{"formula": "AlMoSbO6", "sg": "P-31c", "xc": "DFT (r2SCAN)", "zz component of the O electric-field-gradient tensor in its principal axis system [×10²¹ V/m²]": -7.79, "O-site field-gradient asymmetry parameter": 0.96, "magnitude of CQ(O) [MHz]": 4.82, "highest zero-field quadrupole resonance frequency of the O nuclei [MHz]": 1.28}
{"formula": "KBaCrS4", "sg": "#11", "xc": "r2SCAN+rVV10", "zz component of the K electric-field-gradient tensor in its principal axis system [×10²¹ V/m²]": -0.94, "K-site field-gradient asymmetry parameter": 0.39, "magnitude of CQ(K) [MHz]": 1.37, "highest zero-field quadrupole resonance frequency of the K nuclei [MHz]": 0.704, "zz component of the Ba electric-field-gradient tensor in its principal axis system [×10²¹ V/m²]": -4.94, "Ba-site field-gradient asymmetry parameter": 0.51}
{"formula": "RbCeON", "sg": "#160", "xc": "DFT (r2SCAN)", "zz component of the Rb electric-field-gradient tensor in its principal axis system [×10²¹ V/m²]": -9.96, "Rb-site field-gradient asymmetry parameter": 0.00, "magnitude of CQ(Rb) [MHz]": 32.1, "highest zero-field quadrupole resonance frequency of the Rb nuclei [MHz]": 16.1, "zz component of the Ce electric-field-gradient tensor in its principal axis system [×10²¹ V/m²]": 27.9, "Ce-site field-gradient asymmetry parameter": 0.00}
{"formula": "Sc3SiC3", "sg": "Cmcm", "xc": "DFT (r2SCAN)", "zz component of the Si electric-field-gradient tensor in its principal axis system [×10²¹ V/m²]": -4.07, "Si-site field-gradient asymmetry parameter": 0.90}